Computed values

Formula & Space group & Case & Functional & Result \\
\hline
Cl$_{3}$S$_{4}$ScTi$_{2}$ & P$\bar{3}$ & - & r2SCAN+D4 with independent particles and HSE06's gap & spread in the absorption edge across light polarizations 1.31 eV \\
AsBF$_{7}$Rb & P2$_{1}$3 & gap: HSE06, wavelength: 193, thickness: 500 & r2SCAN with independent particles and HSE06's gap & spread in the absorption edge across light polarizations 0.00 eV; α(193 nm) 0.00 per μm; IPA optical dielectric constant 2.00; Abbe coefficient 72.5 \\
rubidium titanium oxide Rb$_{2}$TiO$_{3}$ & Cmcm & gap: HSE06, wavelength: 589, thickness: 500 & r2SCAN with independent particles and HSE06's gap & spread in the absorption edge across light polarizations 0.87 eV; α(589 nm) 0.00 per μm; IPA optical dielectric constant 3.25; Abbe coefficient 37.3 \\
AsIS & P2$_{1}$/c & - & r2SCAN+D4 with independent particles and HSE06's gap & spread in the absorption edge across light polarizations 0.15 eV \\
BaSi2Se5 & Pnma & - & r2SCAN+rVV10 with independent particles and HSE06's gap & spread in the absorption edge across light polarizations 0.29 eV; α(589 nm) 0.00 per μm \\
B$_{2}$KO$_{6}$Sb & R$\bar{3}$ & gap: HSE06, wavelength: 589, thickness: 500 & r2SCAN with independent particles and HSE06's gap & spread in the absorption edge across light polarizations 0.20 eV; α(589 nm) 0.00 per μm; IPA optical dielectric constant 2.73; Abbe coefficient 56.8 \\
K5LiSb2 & P63/mmc & gap: HSE06, wavelength: 589, thickness: 50 & r2SCAN with independent particles and HSE06's gap & spread in the absorption edge across light polarizations 0.02 eV; α(589 nm) 10.05 per μm; theoretical maximum solar cell efficiency for a film 50 nm thick 12.6 %; IPA optical dielectric constant 6.08 \\
silver magnesium fluoride AgMgF$_{5}$ & C2/c & gap: G0W0, wavelength: 589, thickness: 500 & r2SCAN with independent particles and G0W0's gap & spread in the absorption edge across light polarizations 0.13 eV; α(589 nm) 0.00 per μm; IPA optical dielectric constant 2.65; Abbe coefficient 24.8 \\
AsHgS$_{3}$ & P$\bar{1}$ & gap: HSE06, wavelength: 589, thickness: 500 & r2SCAN with independent particles and HSE06's gap & spread in the absorption edge across light polarizations 0.08 eV; α(589 nm) 0.00 per μm; theoretical maximum solar cell efficiency for a film 500 nm thick 6.3 %; IPA optical dielectric constant 7.86 \\
Cs2BeGeSe4 & Fddd & gap: HSE06, wavelength: 345, thickness: 500 & r2SCAN+rVV10 with independent particles and HSE06's gap & spread in the absorption edge across light polarizations 0.08 eV; α(345 nm) 8.23 per μm; theoretical maximum solar cell efficiency for a film 500 nm thick 2.6 %; IPA optical dielectric constant 4.39; Abbe coefficient 16.2 \\
scheelite GeO$_{4}$Th & - & - & an independent-particle absorption spectrum (r2SCAN, shifted to HSE06's gap) & spread in the absorption edge across light polarizations 0.06 eV; α(589 nm) 0.00 per μm; birefringence at 589 nm 0.000; computed optical absorption edge minus bandgap 0.06 eV \\
KBO2 & R-3c & gap: HSE06, wavelength: 589, thickness: 500 & r2SCAN+rVV10 with independent particles and HSE06's gap & spread in the absorption edge across light polarizations 0.17 eV; α(589 nm) 0.00 per μm; IPA optical dielectric constant 2.37; Abbe coefficient 75.3 \\
Al$_{6}$As$_{8}$Mg$_{6}$S$_{15}$ & P2/m & gap: HSE06, wavelength: 589, thickness: 500 & r2SCAN+rVV10 with independent particles and HSE06's gap & spread in the absorption edge across light polarizations 1.02 eV; α(589 nm) 4.07 per μm; theoretical maximum solar cell efficiency for a film 500 nm thick 30.6 %; IPA optical dielectric constant 6.73 \\
YInSe2 & R-3m & gap: HSE06, wavelength: 589, thickness: 500 & r2SCAN with independent particles and HSE06's gap & spread in the absorption edge across light polarizations 0.07 eV; α(589 nm) 0.05 per μm; theoretical maximum solar cell efficiency for a film 500 nm thick 8.2 %; IPA optical dielectric constant 8.26 \\
lithium magnesium gallium phosphide LiMg$_{4}$GaP$_{4}$ & C2/m & gap: HSE06, wavelength: 589, thickness: 500 & r2SCAN with independent particles and HSE06's gap & spread in the absorption edge across light polarizations 0.65 eV; α(589 nm) 0.87 per μm; theoretical maximum solar cell efficiency for a film 500 nm thick 15.2 %; IPA optical dielectric constant 8.10 \\
ordered HfGeTe$_{2.5}$Se$_{0.5}$ & Cm & gap: G0W0, wavelength: 1064, thickness: 500 & r2SCAN+rVV10 with independent particles and G0W0's gap & spread in the absorption edge across light polarizations 0.39 eV; theoretical maximum solar cell efficiency for a film 500 nm thick 17.8 %; IPA optical dielectric constant 12.93 \\